Calculated properties

BaF$_2$ (Fm$\bar{3}$m) (fluorite-type structure, in tension along [100], other stresses relaxed) was studied in RPBE (remark: the same calculation in r2SCAN missed its lab check; in r2SCAN an instability sets in before the peak), where its ideal tensile strength (first peak of the true stress) equals 22.0 GPa.
An ordered substitutional alloy with S occupying 1/16 of the Cu sites in Cu (Fm$\bar{3}$m) (neutral Cu15S cell of symmetry Im-3m, in tension along [110], other stresses relaxed) was studied in RPBE (remark: not checked against measurements; earlier instabilities weren't tested), where its ideal tensile strength (first peak of the true stress) equals 3.58 GPa, its engineering tensile strain at the peak stress equals 7.5 % and its change in the ideal tensile strength from the pure host's equals -19.2 %.
Within r²SCAN, Ti2N (P42/mnm) (anti-rutile-type structure, in tension along [100], other stresses relaxed) (remark: this method missed its lab check) is found to have an ideal tensile strength (first peak of the true stress) of 30.1 GPa and a ratio of the ideal strength to the Young's modulus of 0.210.
Within RPBE, HfSi$_2$ (Cmcm) (C49 structure, axes c < a < b, in tension along [010], other stresses relaxed) (remark: the same calculation in r2SCAN missed its lab check) is found to have an ideal tensile strength (first peak of the true stress) of 16.8 GPa.
Within RPBE, BN (P6$_3$mc) (wurtzite structure, in tension along [0001], other stresses relaxed) (remark: the same calculation in r2SCAN missed its lab check) is found to have an ideal tensile strength (first peak of the true stress) of 50.8 GPa.
An ordered substitutional alloy with O occupying 1/8 of the N sites in TiN (Fm$\bar{3}$m) (neutral Ti8N7O cell of symmetry Fm-3m, in tension along [100], other stresses relaxed) was studied in r²SCAN (remark: not checked against measurements; earlier instabilities weren't tested; the pure host has one before its peak), where its ideal tensile strength (first peak of the true stress) equals 29.7 GPa, its engineering tensile strain at the peak stress equals 12.5 % and its change in the ideal tensile strength from the pure host's equals -6.6 %.
Within r²SCAN, Ru (Fm$\bar{3}$m) (under a constant hydrostatic pressure of 8 GPa, in tension along [111], other stresses relaxed, stress and strain counted from the hydrostatic state) (remark: not checked against measurements; in r2SCAN an instability sets in before the peak) is found to have an ideal tensile strength (first peak of the true stress) of 58.8 GPa and an engineering tensile strain at the peak stress of 20 %.
An ordered substitutional alloy with Ge occupying 1/8 of the Ga sites in GaN (P6$_3$mc) (wurtzite structure, neutral Ga7GeN8 cell of symmetry P3m1, in tension along [0001], other stresses relaxed) was studied in r²SCAN (remark: not checked against measurements; run without spin, though a magnetic state lies lower at the highest stress; earlier instabilities weren't tested), where its ideal tensile strength (first peak of the true stress) equals 26.8 GPa, its engineering tensile strain at the peak stress equals 13.8 % and its change in the ideal tensile strength from the pure host's equals -22.6 %.
An ordered substitutional alloy with Mg occupying 1/8 of the In sites in InP (F$\bar{4}$3m) (neutral In7MgP8 cell of symmetry F-43m, in tension along [111], other stresses relaxed) was studied in r²SCAN (remark: not checked against measurements; earlier instabilities weren't tested), where its ideal tensile strength (first peak of the true stress) equals 12.3 GPa, its engineering tensile strain at the peak stress equals 16.6 % and its change in the ideal tensile strength from the pure host's equals -2.7 %.